Calculated properties

Within GGA-PBE, Heusler ScPt2Al is found to have an enthalpy of formation of -1.1 eV/atom.